Calculations on gas-phase PdH(hfac) → PdH + hfac (hfac: hexafluoroacetylacetonato) with PBE0-D3(BJ)//ωB97X-D3(BJ) (remark: not checked against measurements) yield a BDE(0 K) of 2.76 eV.
Calculations on a C atom (in C2H6Al; bonded to 3 H and Al; one of 2 alike) of the adsorbed product of the step Si-H* + AlMe3 → Si-AlMe2* + CH4 on H/Si0.5Ge0.5(100)-(2×1) with two H per dimer, one on each atom (adsorbate coverage of 0.82 per nm²) with PBEsol ΔSCF on r2SCAN+rVV10 geometries (remark: not checked against measurements; one random arrangement of the alloy; the product may have lower forms) yield a ΔBE(C 1s) vs. C bonded to 3 H and Al in AlMe3(g) of -0.99 eV.